Simulation summary

Formula  Space group  Method  Heat of formation [eV atom⁻¹]
TiHf2Ge  #63  r²SCAN  -0.3